InGaZnO₄ quenched into the amorphous state at 270 K ps⁻¹, O atom (bonded to 2 In and 2 Zn; 3.69 Å from the defect) at interstitial H (charge +1; as a hydroxyl; nearest metals Zn at 2.5 Å, Ga at 2.6 Å, In at 2.6 Å, Zn at 2.9 Å and In at 3.1 Å) / LAK on r²SCAN geometries (remark: such values missed their lab check; a learned potential made the glass) / quadrupole coupling C_Q of ¹⁷O: 2.96 MHz
amorphous SiO₂ with 4.1 OH/nm², reaction Mo(CO)6 → Mo(CO)5* + CO at a full inhibitor layer of bis(dimethylamino)dimethylsilane (bound by SiMe2(NMe2)2 + H* → SiC4H12N* + C2H7N; 2.1 per nm²), less one molecule per cell,, 1.45 nm² cell, gas at 10 Pa / transition-state theory on optB88-vdW//r²SCAN+rVV10 (remark: not checked against measurements; one patch of a glass that a learned potential made; the reference layer relaxed to a lower form; the slab has a lower form; with estimated vibrations) / log10 of the net rate per site in s⁻¹, ignoring competing reactions (150 °C): -7.5 / log10 of the net rate per site in s⁻¹, ignoring competing reactions (250 °C): -6.0 / log10 of the net rate per site in s⁻¹, ignoring competing reactions (350 °C): -5.0